{"formula": "polar orthorhombic HfO2", "sg": "#29", "case": "complex of Al substituting for Hf and Ti substituting for Hf, charge 0, spin 1/2, about C1 symmetry, nucleus: O with 1 Al at 1.88 Å, 1 Hf at 2.23 Å and 1 Ti at 2.70 Å, with the most spin", "xc": "DD-PBE0 on HSE06 geometries", "remark": "a lower, rearranged state exists; the electron may be partly the host's own", "¹⁷O hyperfine coupling (A_xx + A_yy + A_zz)/3 [MHz]": -45.1, "uniaxial hyperfine constant b of the oxygen-17 nucleus (A∥ = a + 2b) [MHz]": -111, "¹⁷O quadrupole coupling constant [MHz]": -11.7, "Voronoi atomic spin population ρ [electrons]": 0.717}